Simulation summary

1. beta-Si$_3$N$_4$, H$_{\mathrm{i}}$–O$_{\mathrm{i}}$, overall spin moment 0 μB when the defect charge is +1, 1 μB when it is 0: DD-r2SCAN (remark: one charge is never the lowest (negative U); from an extrapolated curve; such values missed their lab check) relaxation energy (charge +1, from the geometry of charge 0) 2.99 eV, Huang Rhys factor (charge +1, from the geometry of charge 0) 28
2. 4H-SiC, Ta$_{\mathrm{i}}$ center, overall spin moment 0 μB when the defect charge is +3, 1 μB when it is +2: HISS (remark: such values missed their lab check) relaxation energy (charge +3, from the geometry of charge +2) 0.47 eV, Huang Rhys factor (charge +3, from the geometry of charge +2) 14, effective phonon energy (charge +3, along the +3/+2 configuration coordinate) 29 meV, relaxation energy (charge +2, from the geometry of charge +3) 0.50 eV, Huang Rhys factor (charge +2, from the geometry of charge +3) 15, effective phonon energy (charge +2, along the +3/+2 configuration coordinate) 29 meV
3. monoclinic HfO$_2$ [P2$_1$/c], Ag$_{\mathrm{Hf}}$ center, overall spin moment 0 μB when the defect charge is +1, 1 μB when it is 0: DFT (r2SCAN) (remark: one charge is never the lowest (negative U); such values missed their lab check) relaxation energy (charge 0, from the geometry of charge +1) 1.87 eV
4. wurtzite GaN, Si$_{\mathrm{N}}$ center, overall spin moment 2 μB when the defect charge is +1, 1 μB when it is 0: DD-r2SCAN (remark: one charge is never the lowest (negative U); the same atoms are lower as another defect; such values missed their lab check) relaxation energy (charge +1, from the geometry of charge 0) 0.52 eV, Huang Rhys factor (charge +1, from the geometry of charge 0) 12, effective phonon energy (charge +1, along the +1/0 configuration coordinate) 36 meV, relaxation energy (charge 0, from the geometry of charge +1) 0.56 eV, Huang Rhys factor (charge 0, from the geometry of charge +1) 12, effective phonon energy (charge 0, along the +1/0 configuration coordinate) 39 meV
5. alpha-quartz SiO$_2$, S$_{\mathrm{O}}$–V$_{\mathrm{O}}$, spin-polarized, total moment 1 μB at charge state +1 and 0 μB at charge state 0, not the lowest-energy structure but a metastable one at charge state 0: DD-r2SCAN (remark: one charge is never the lowest (negative U); such values missed their lab check) relaxation energy (charge +1, from the geometry of charge 0) 1.51 eV, Huang Rhys factor (charge +1, from the geometry of charge 0) 35, effective phonon energy (charge +1, along the +1/0 configuration coordinate) 36 meV, relaxation energy (charge 0, from the geometry of charge +1) 1.56 eV, Huang Rhys factor (charge 0, from the geometry of charge +1) 34, effective phonon energy (charge 0, along the +1/0 configuration coordinate) 39 meV
6. diamond cubic Si [Fd-3m], V$_{\mathrm{Si}}$–Li$_{\mathrm{i}}$, overall spin moment 3 μB when the defect charge is 0, 2 μB when it is -1: HISS (remark: the spin is unsure; such values missed their lab check) relaxation energy (charge 0, from the geometry of charge -1) 0.19 eV, Huang Rhys factor (charge 0, from the geometry of charge -1) 9.9, effective phonon energy (charge 0, along the 0/-1 configuration coordinate) 19 meV, relaxation energy (charge -1, from the geometry of charge 0) 0.23 eV, Huang Rhys factor (charge -1, from the geometry of charge 0) 9.5, effective phonon energy (charge -1, along the 0/-1 configuration coordinate) 24 meV
7. InGaZnO4 [P2/m], Li on Zn's site next to a vacancy of In, with its cations ordered, on the In site with 6 O neighbours at a mean 2.19 Å, net spin 3 μB at charge +1 and 2 μB at charge 0: DD-r2SCAN (remark: the same atoms are lower as another defect; from an extrapolated curve; such values missed their lab check) relaxation energy (charge +1, from the geometry of charge 0) 1.14 eV, Huang Rhys factor (charge +1, from the geometry of charge 0) 34
8. bixbyite In$_2$O$_3$, V$_{\mathrm{O}}$ center, overall spin moment 0 μB when the defect charge is +2, 1 μB when it is +1: HISS (remark: from an extrapolated curve; such values missed their lab check) relaxation energy (charge +1, from the geometry of charge +2) 0.69 eV, Huang Rhys factor (charge +1, from the geometry of charge +2) 26
9. sapphire (Al$_2$O$_3$), Pd$_{\mathrm{Al}}$ center, overall spin moment 2 μB when the defect charge is -1, 1 μB when it is -2: DFT (r2SCAN) (remark: such values missed their lab check) relaxation energy (charge -1, from the geometry of charge -2) 1.46 eV, Huang Rhys factor (charge -1, from the geometry of charge -2) 33, effective phonon energy (charge -1, along the -1/-2 configuration coordinate) 36 meV, relaxation energy (charge -2, from the geometry of charge -1) 1.45 eV, Huang Rhys factor (charge -2, from the geometry of charge -1) 36, effective phonon energy (charge -2, along the -1/-2 configuration coordinate) 33 meV
10. HfSiO$_4$ [I4$_1$/amd], P$_{\mathrm{Si}}$ center, overall spin moment 1 μB when the defect charge is -2, 0 μB when it is -3: DFT (r2SCAN) (remark: one charge is never the lowest (negative U); it has rearranged away from the named sites; such values missed their lab check) relaxation energy (charge -2, from the geometry of charge -3) 2.07 eV, relaxation energy (charge -3, from the geometry of charge -2) 1.77 eV
11. wurtzite AlN [P63mc], Si on Al's site, net spin 1 μB at charge 0 and 0 μB at charge -1: hybrid DFT (HSE06) (remark: one charge is never the lowest (negative U); from an extrapolated curve; such values missed their lab check) relaxation energy (charge -1, from the geometry of charge 0) 1.37 eV, Huang Rhys factor (charge -1, from the geometry of charge 0) 26
12. beta-Ga2O3 [C2/m], vacancy of O next to a vacancy of O, on the O site with 3 Ga neighbours at a mean 1.91 Å and the O site with 3 Ga neighbours at a mean 1.87 Å, net spin 1 μB at charge +1 and 0 μB at charge 0, in a metastable form at charge 0: HISS (remark: one charge is never the lowest (negative U); such values missed their lab check) relaxation energy (charge +1, from the geometry of charge 0) 1.72 eV, relaxation energy (charge 0, from the geometry of charge +1) 1.32 eV